Compound, Space group, Case, Method, Remark, Result
isolated Ag atom on bare Si(100) with tilted surface dimers in p(2×2) order, -, -, r²SCAN+rVV10, -, "nearest-neighbor Si distance at the lowest-energy site 2.49 Å; perpendicular height over the clean surface's highest atom, in the most favorable site 0.82 Å; net Bader charge at the lowest-energy adsorption site 0.03 e; magnitude of the Hirshfeld atomic spin population N↑ − N↓ of the adatom at the minimum-energy site 0.00 μB"
baddeleyite (ZrO2), -, "Mg_Zr–V_O pair, charge -1, spin 1/2, on the O site with 3 Zr at a mean 2.09 Å, about C1 symmetry, nucleus: Zr with 7 O at 2.06 to 2.27 Å, 3.4 Å from the atom with the most spin", PBEsol on HSE06 geometries, "hardly checked against measurements for such a metal; the orbital term is left out, and may be large; the isotropic part lacks core polarization", Zr-91 spin-dipolar hyperfine constant A_dip (A∥ = A_iso + 2A_dip) 0.50 MHz
ordered Ga0.75Al0.25P, #215, "Y_Ga defect, ordered alloy", r2SCAN meta-GGA, -, QTAIM charge of the Y atom with the defect in the 0 charge state 1.85 e
4H-SiC, -, "Cd_Si defect, 4H polytype, charge -1, spin 1/2, on the hexagonal site of Si, about C1 symmetry, nucleus: C with 3 Si at 1.81 to 1.84 Å and 1 Cd at 2.15 Å, 3.5 Å from the atom with the most spin", HSE06 hybrid DFT, -, ¹³C hyperfine A-tensor eigenvalue closest to zero -0.63 MHz; A(¹³C) principal value (second largest in magnitude) -0.86 MHz; largest-magnitude principal value of the ¹³C hyperfine tensor 45.9 MHz; core polarisation term of the ¹³C isotropic HFCC -18.0 MHz
GaF3(01-12) with one added GaF3 unit, -, "reaction Ga(HCOO)* + F* + HCOOH(g) → Ga(HCOO)2* + HF(g) at the added Ga atom (originally bonded to 6 F), 2.01 nm² cell", ωB97M-V//r²SCAN+rVV10, not checked against measurements; a state may be metastable, reaction energy for uptake of the ligand -0.65 eV
amorphous oxide of In and Zn in the atomic ratio 2:1, -, "Zn atom (bonded to 4 O at 1.90 to 2.09 Å) (the lower in coupling of 2 such), non-defective cell, melt-quench realization 7", r2SCAN meta-GGA, such values missed their lab check; a learned potential made the glass, ⁶⁷Zn quadrupole coupling constant (C_Q) -24.9 MHz; electric field gradient asymmetry parameter 0.27
amorphous In-Ga-Zn-O (In:Ga:Zn = 3:1:1), -, "O atom (bonded to 3 In and 1 Ga; 3.29 Å from the defect) at an O vacancy (charge +2; the missing O was bonded to 2 In and 1 Ga; nearest metals Ga at 2.1 Å, In at 2.2 Å, In at 2.3 Å, In at 3.2 Å and Zn at 3.3 Å)", HSE06 on r²SCAN geometries, such values missed their lab check; a learned potential made the glass; includes a lasting rearrangement of the glass, ¹⁷O quadrupolar coupling constant C_Q 2.89 MHz
the reaction CH3CH2I* → CH3CHI* + H* on Rh(111) precovered with 2.5 Me-amd per nm², -, "1.57 nm² cell, Me-amd: N,N'-dimethylacetamidinate", harmonic transition-state theory on optB88-vdW//rev-vdW-DF2, "the same calculation in rev-vdW-DF2 missed its lab check on clean surfaces' barriers; the barrier may be too high, as the path starts above the reactants' lowest state", "base-10 logarithm of the forward reaction rate constant in s⁻¹ at 200 °C -0.4; base-10 logarithm of the forward reaction rate constant in s⁻¹ at 300 °C 1.7; base-10 logarithm of the forward reaction rate constant in s⁻¹ at 400 °C 3.2; lg(k_rev/s⁻¹) at 300 °C, site-normalised, unit coverages 7.9"
ZnTe, F-43m, "Sn on Te's site, charge -2, no free-carrier scattering, 1e20 defects/cm³, 300 K, relaxation-time approximation", r²SCAN + T-matrix and Boltzmann transport, this method missed its lab check on dopants that give free carriers; the defect's scattering is probably a little low; the change in the bonds probably reaches beyond the atoms calculated, frequency at which the cumulative κL reaches 50% of its total 0.91 THz; MFP below which phonons contribute 50% of the lattice thermal conductivity 420 nm
the second intermediate in the aqueous cleavage of the Ge-Ge bond of Ge(OH)3-GeH3 (a cluster model of germanium) by F⁻ with NH4⁺, -, "3 further explicit waters, etchant at 1 mol/L, its parts already together, associative path; at this point: with the bond broken and a new group on the center", ωB97M-V/SMD//B3LYP-D4, -, IAO net charge q(Ge) of the central atom 1.83 e; IAO partial charge of the leaving germanium atom -0.34 e; new-bond Ge–F Wiberg index 0.63
transition state for the gas-phase protolysis reaction In(CH3)(NH2)2 + NH3 → In(NH2)3 + CH4, -, on the singlet surface, ωB97X-D3(BJ), -, absolute value of the imaginary frequency 1609 1/cm; Hirshfeld partial charge summed over the first reactant's atoms 0.01 e
vacant O site near the boundary between non-crystalline La2O3 and non-crystalline HfO2, -, "z = 5.2 Å into a-HfO2 (z = 0 at interface 2), bonding neighbors: 3 Hf", HISS, one site in one model; a metastable level in HSE06; includes a wider rearrangement of the stack; not converged with the cell's size; the same calculation in HSE06 missed its lab check, thermodynamic charge-state transition energy (+1/0) measured from the valence band top of amorphous La2O3 3.90 eV
hydroxylated (101) face of α-cristobalite SiO2 with 4.9 OH nm⁻² present as single silanols, -, "band of the torsion of OH bonded to Si (mixed with the torsion of NH2 bonded to N; 3 modes per cell) at the reacting site after the step O-MoCl4* + N2H4 → O-MoCl3(NHNH2)* + HCl (earlier: MoCl5 binds at O-H and loses Cl as HCl), 1.6 nm² surface cell", DFT (PBEsol), "not checked against measurements; the product may have lower forms; less sure, as it couples to atoms that were held", out-of-plane IR intensity per cell 19 km/mol
interstitial O atom in the vicinity of the a-HfO2/a-SiO2 interface, -, "a-HfO2, 1.0 Å from interface 2, neighbours 2 Hf + 1 O at q = +2, 2 Hf + 1 Si at q = -2", HSE06 hybrid DFT, one site in one model; the defect moves or rebonds away from this site; not converged with the cell's size; this method missed its lab check, thermodynamic charge-state transition energy (0/-2) measured from the valence band top of amorphous HfO2 2.26 eV; (0/-2) charge transition level below the CBM of amorphous HfO2 3.29 eV; thermodynamic charge-state transition energy (0/-2) measured from the valence band top of amorphous SiO2 2.74 eV; (0/-2) charge transition level below the CBM of amorphous SiO2 4.73 eV
solid C9H20BN (SMILES [BH3-][N+]12CCCCC1CCCC2), -, "orthorhombic molecular crystal, Pnma (No. 62), Z = 4", rev-vdW-DF2, "this method missed its lab check on differences between like compounds; probably too high, as the crystal has no thermal expansion or disorder", molar entropy of sublimation at T = 298 K and p = 1 bar 194 J/(mol K)
baddeleyite-type HfO2, -, "Sr_Hf–W_Hf pair, charge -1, spin 1/2, about C1 symmetry, nucleus: O with 1 W at 1.95 Å and 2 Hf at 2.14 to 2.16 Å, 1.95 Å from the atom with the most spin", r²SCAN on HSE06 geometries, in a test radical the isotropic part was over 25% off the all-electron value, isotropic hyperfine interaction with the oxygen-17 nucleus -1.57 MHz; anisotropic ¹⁷O hyperfine coupling constant b (A∥ = a + 2b) -5.34 MHz
Ta2AlC, #194, "manganese diffusion by exchange with a vacancy, on the Al sublattice, in a pair with one Al vacancy", RPBE on r²SCAN geometries, the same calculation in r2SCAN missed its lab check; diffusion in real samples may be far faster, equilibrium-vacancy diffusion activation energy with μ_Al set to bulk Al 3.63 eV
tetragonal PbTiO3, #99, Sc_Pb defect, DD-RSH-CAM, this method missed its lab check on levels, zero-phonon line for hole capture in charge state 0 3.00 eV; reorganisation energy λ for hole capture by a centre of charge 0 1.10 eV; mean phonon energy ħω for hole capture at q = 0 78 meV; lower limit of the Huang-Rhys parameter for hole capture at q = 0 14.1; classical barrier for nonradiative hole capture in charge state 0 0.81 eV; vertical emission energy for radiative hole capture by the 0 state 1.89 eV
ordered Hf0.5Zr0.5O2, #7, "Au_Hf defect, polar orthorhombic phase, Hf and Zr in alternate (001) planes, charge 0, spin 1/2, about C1 symmetry, nucleus: O with 2 Zr at 2.06 to 2.13 Å and 1 Au at 2.20 Å, with the most spin", HSE06 hybrid DFT, -, isotropic hyperfine interaction with the oxygen-17 nucleus -69.7 MHz; anisotropic ¹⁷O hyperfine coupling constant b (A∥ = a + 2b) -73.9 MHz; CQ(¹⁷O) -9.31 MHz; asymmetry parameter η 0.32; spin density integrated over the atom's Voronoi cell 0.448 electrons; atomic s spin population ρs (PAW sphere) 0.012 electrons
the reaction H2* → 2 H* on Si-terminated tetragonal WSi2(112) precovered with 12.1 O per nm², -, 1.24 nm² cell, harmonic transition-state theory on optB88-vdW//rev-vdW-DF2, "the same calculation in rev-vdW-DF2 missed its lab check on clean surfaces' barriers; the surface itself rearranges; the barrier may be too high, as the path starts above the reactants' lowest state; the layer rearranges into a higher form than its reference, and a lower one may exist; may include a further rebuilding of the surface", base-10 logarithm of the forward reaction rate constant in s⁻¹ at 200 °C 0.6; base-10 logarithm of the forward reaction rate constant in s⁻¹ at 300 °C 2.3; base-10 logarithm of the forward reaction rate constant in s⁻¹ at 400 °C 3.4
amorphous Al2O3 on amorphous InGaZn4O7, -, Zn atom (bonded to 3 O at 1.97 to 2.08 Å and 1 Zn at 2.51 Å; 1.7 Å from the defect's centre; 2.2 Å into the amorphous InGaZn4O7 from the interface) at an O vacancy (charge 0; 1.4 Å into the amorphous InGaZn4O7 from the interface) in a stack, HSE06 hybrid DFT, one small model of the interface, ground-state IAO charge of Zn 1.13 e
Ge(001)-(2×1):Cl, -, "reaction PH3(g) + Cl* → PH2* + HCl(g) (exchange with a surface group; the two bonds swap partners) at a surface Sn atom next to Ge, 2.56 nm² supercell", RPBE//r²SCAN+rVV10, not checked against measurements, "E_ads of the unreacted molecule (negative = bound) 0.42 eV; reaction energy from separated reactants to separated products 0.23 eV; reaction energy from separated reactants to adsorbed products, before desorption 0.88 eV; desorption energy of the gaseous product -0.65 eV"
single Ta-for-Si substitution 1.9 Å under the mixed Co–Si termination of CoSi2(110), -, -, rev-vdW-DF2, -, Ta z-coordinate relative to the top atoms of the clean slab (positive towards vacuum) -1.79 Å; Ta offset from the lattice site 0.08 Å; shortest d(Ta–Co) 2.34 Å; shortest d(Ta–Si) 2.70 Å; Bader net atomic charge Q(Ta) 1.19 e; largest shift in a host atom's position 0.18 Å
β-Si3N4(0001) with a mixed termination of 6.0 OH nm⁻² and 6.0 NH nm⁻², -, "etch step (*N)2(*NH)SiF + HF(g) + NH3(g) → (*N)(*NH)SiF2 + *NH + NH3(g) (HF breaking the Si-N back bond (to *N), with NH3 as the proton's relay), cell area 1.50 nm²", HSE06-D3(BJ)//r²SCAN+rVV10 with a ωB97M-V cluster correction, "r2SCAN+rVV10 missed its lab check on barriers; a proton is already shared or passed in the adsorbed state; the surface is metastable, as it has a lower form", intrinsic activation barrier (referenced to the adsorbed reactants) 1.13 eV